Calculated properties

Crystal; Space group; System; Theory; Result
HfWTi2O8; Cmmm; -; DFT (r2SCAN); V/N 11.2 Å3/atom
hexagonal close-packed Li; -; +3.6% shear, axes [11-20] and [1-100]; DFT (PBEsol); "DOS within ~0.2 eV of E_F 0.487 states/eV per atom; Fermi velocity averaged over the Fermi surface 7.634 10⁵ m/s"
ordered PtReSe3.5Te0.5; Pm; -; DFT (LDA); calculated band-gap energy 0.00 eV
Si4CGe3; Amm2; -; DFT (PBEsol); V/N 18.3 Å3/atom